{"compound": "atomic H adsorbed on Al-terminated γ-TiAl(110) precovered with 4.4 N(CH3)2 per nm²", "system": "1.37 nm² of surface per periodic cell", "method": "rev-vdW-DF2", "shortest bond from adsorbate H to surface Ti [Å]": 1.89, "shortest bond from adsorbate H to surface Al [Å]": 2.00}
{"compound": "Si2H6 adsorbed on bare TiN(111), ending in Ti", "system": "coverage 1.08 per nm², intact", "method": "vdW-DF2", "remark": "at best metastable, as a reacted form is lower in r2SCAN+rVV10", "shortest bond from adsorbate H to surface Ti [Å]": 1.82}